| compound | symmetry | system | functional | result |
|---|---|---|---|---|
| Sn2(BF4)F3 | C2/m, #12 | no spin | r2SCAN+rVV10 | density 4.20 g/cm³; cohesive energy 4.67 eV/atom |
| Y2Hf2O7 | Ama2 | (110) surface, against: InP | r2SCAN meta-GGA | semilocal ionisation energy 6.68 eV; semilocal electron affinity 2.17 eV |
| Ca2CuCl5 | P-1 | - | r2SCAN+rVV10 | shear modulus 11 GPa; Young's modulus 28 GPa |
| ZnTiN2 | Pmc21, #26 | (010) surface plane | r2SCAN+rVV10 | ionization potential 5.59 eV |
| Ca2NiSi3 | Fddd | (012) surface, no spin | r2SCAN meta-GGA | surface energy 1.21 J/m² |
| Li4Ag9Te2 | P-3 | - | r2SCAN meta-GGA | formation energy -0.32 eV per atom |
| Sn4SbTe2 | R3m | (0001) surface | r2SCAN meta-GGA | surface energy 0.30 J/m² |
| gamma-brass Co2Zn11 | - | (110) surface plane | r2SCAN meta-GGA | surface energy 1.25 J/m² |
| Au2InAl2Sn | P-4m2, #115 | - | r2SCAN meta-GGA | density 8.98 g/cm³; energy above competing phases 29 meV/atom; cohesive energy 3.60 eV/atom; states at Fermi level 0.25 per eV per atom |
| LiMnSc3HfTe8 | R3m | - | r2SCAN meta-GGA | formation energy -1.19 eV per atom |
| Sn3As2O | Cm, #8 | (101) surface plane | r2SCAN meta-GGA | surface energy 0.27 J/m² |
| Ge31MoAsTe7Se24 | Cm, #8 | - | r2SCAN+rVV10 | formation energy -0.12 eV per atom |
| Mg4Mo3O12 | Pnma, #62 | - | r2SCAN+U | shear modulus 53 GPa; Young's modulus 134 GPa |
| Zn2InNbN4 | Pm, #6 | - | r2SCAN+rVV10 | density 6.76 g/cm³; energy above competing phases 122 meV/atom; cohesive energy 4.41 eV/atom |
| ordered BeTe0.25Se0.75 | P3m1, #156 | point defect H(i) | the study of a defect in HSE06 (with r2SCAN+rVV10's lattice and size correction) | defect's donor level by HSE06, below the conduction-band bottom 2.49 eV; defect's acceptor level by HSE06, above the valence-band top 0.44 eV; defect's deepest level by HSE06, from the nearer band edge 0.44 eV; formation energy of interstitial H⁺ at the valence-band top, from H2 gas, by HSE06 1.93 eV |
| Li2AcPt3 | P6/mmm, #191 | - | r2SCAN meta-GGA | volume 17.5 Å³ per atom |